{"formula": "Ge(111) with a monolayer of H (one on each outermost Ge atom)", "case": "etch step (*Ge)SiH3 → *GeH + SiH2(g) (SiH2 leaving), 1.25 nm² surface cell", "xc": "r2SCAN+rVV10", "remark": "its k-points omit Γ, so the gap may be too wide", "highest occupied level of the slab (before the step, relative to vacuum) [eV]": -4.67, "lowest unoccupied level of the slab (before the step, relative to vacuum) [eV]": -3.19, "highest occupied level of the slab (after the step, with any gaseous product gone, relative to vacuum) [eV]": -4.69, "lowest unoccupied level of the slab (after the step, with any gaseous product gone, relative to vacuum) [eV]": -3.20}
{"formula": "amorphous SiO₂ surface with 4.1 OH groups per square nanometer", "case": "reaction (O)2Sn(NMe2)2* + H2O → (O)2Sn(NMe2)(OH)* + HNMe2 (co-reactant's ligand exchange; following O-H* + Sn(NMe2)4 → O-Sn(NMe2)3* + HNMe2 and then O-H* + O-Sn(NMe2)3* → (O)2Sn(NMe2)2* + HNMe2; the grafted Sn is bonded to two O of the surface), 1.45 nm² supercell", "xc": "r2SCAN+rVV10", "remark": "one patch of a glass that a learned potential made", "highest occupied level of the slab (after the step, with any gaseous product gone, relative to vacuum) [eV]": -5.77, "lowest unoccupied level of the slab (after the step, with any gaseous product gone, relative to vacuum) [eV]": -2.60, "change in the cell's outward dipole (after the step, with any gaseous product gone, from the surface before the step) [e Å]": -0.22}